| crystal | symmetry | theory | permittivity at 633 nm (ε1) | permittivity at 633 nm (ε2) |
|---|---|---|---|---|
| Ba2NiPdN | P4/mmm | r²SCAN | 5.3 | 13 |
| B2 MgPd | - | r²SCAN | -9.2 | 8.0 |